DFT results

compound; space group; method; result
monoclinic Au2 Cs3 K1 P2; Pm; DSH+SOC; calculated direct band gap 1.804 eV
tetragonal K3 Na4 Rb1 S4; I4mm; PET-OMat-S (machine-learned potential); atomic volume 27 Å^3/atom